DFT results

Crystal, Symmetry, Case, Functional, Calculated min. direct gap [eV]
Cs3Cl2Br, "P-3m1, #164", "(11-20) face, thickness t = 12.4 Å", HSE, 4.925
low-temperature orthorhombic sodium cyanide, "Pmmn, #59", -, HISS, 8.003